Calculated properties

[LAK on r²SCAN geometries] amorphous InGaZnO4 of low density (4.75 g/cm³), O atom (bonded to 1 In and 2 Zn; 3.38 Å from the defect) at an O vacancy holding one H (charge -1; as H on metal; the missing O was bonded to 2 In and 1 Zn; nearest metals In at 2.1 Å, In at 2.1 Å, Zn at 2.2 Å, Zn at 2.7 Å and Zn at 3.6 Å) (remark: such values missed their lab check; a learned potential made the glass; metals trap two of the electrons, and in HSE06 such forms are almost never as stable as charge +1): electric quadrupole coupling constant C_Q of the O-17 nucleus = 4.94 MHz
[DFT (r2SCAN)] amorphous mixed oxide of indium, gallium and zinc in the atomic proportions 1:1:2, O atom (bonded to 1 In, 1 Ga and 2 Zn; to 1 In, 1 Ga and 1 Zn without the defect; 2.85 Å from the defect) at an O vacancy (charge 0; the missing O was bonded to 2 Ga and 1 Zn; nearest metals Ga at 1.4 Å, Ga at 1.4 Å, Zn at 2.1 Å, In at 3.1 Å and Zn at 3.2 Å) (remark: such values missed their lab check; a learned potential made the glass): electric quadrupole coupling constant C_Q of the O-17 nucleus = 2.30 MHz, quadrupolar asymmetry parameter η_Q = 0.54
[LAK on r²SCAN geometries] amorphous mixed oxide of indium, gallium and zinc in the atomic proportions 10:1:1, O atom (bonded to 3 In and 1 Ga; 2.65 Å from the defect) at an O vacancy (charge 0; the missing O was bonded to 3 In; nearest metals In at 1.3 Å, In at 1.9 Å, In at 2.5 Å, In at 3.6 Å and In at 3.6 Å) (remark: such values missed their lab check; a learned potential made the glass; includes a lasting rearrangement of the glass): electric quadrupole coupling constant C_Q of the O-17 nucleus = 2.37 MHz
[DFT (r2SCAN)] amorphous mixed oxide of indium, gallium and zinc in the atomic proportions 4:2:3, O atom (bonded to 2 In, 1 Ga and 1 Zn; 2.57 Å from the defect) at an O vacancy (charge +2; the missing O was bonded to 2 In and 2 Zn; nearest metals In at 2.2 Å, Zn at 2.3 Å, Zn at 2.4 Å, In at 2.5 Å and In at 3.4 Å) (remark: such values missed their lab check; a learned potential made the glass): electric quadrupole coupling constant C_Q of the O-17 nucleus = 3.58 MHz, quadrupolar asymmetry parameter η_Q = 0.63
[LAK on r²SCAN geometries] amorphous In-Ga-Zn oxide (In:Ga:Zn = 2:1:1), O atom (bonded to 2 In, 1 Ga and 1 Zn; 3.95 Å from the defect) at an O vacancy holding one H (charge -1; as H on metal; the missing O was bonded to 1 In, 1 Ga and 2 Zn; nearest metals In at 1.8 Å, Zn at 2.0 Å, Zn at 2.3 Å, Ga at 2.7 Å and Ga at 3.5 Å) (remark: such values missed their lab check; a learned potential made the glass; it may ionize in a larger cell; metals trap two of the electrons, and in HSE06 such forms are almost never as stable as charge +1; the sign means little, as η is near 1): electric quadrupole coupling constant C_Q of the O-17 nucleus = -0.64 MHz
[LAK on r²SCAN geometries] amorphous mixed oxide of indium, gallium and zinc in the atomic proportions 3:1:2, O atom (bonded to 3 In and 1 Zn; 4.00 Å from the defect) at an O vacancy (charge +2; the missing O was bonded to 2 In and 1 Ga; nearest metals In at 2.2 Å, In at 2.5 Å, Ga at 3.0 Å, Ga at 3.1 Å and In at 3.3 Å) (remark: such values missed their lab check; a learned potential made the glass; includes a lasting rearrangement of the glass): electric quadrupole coupling constant C_Q of the O-17 nucleus = 1.77 MHz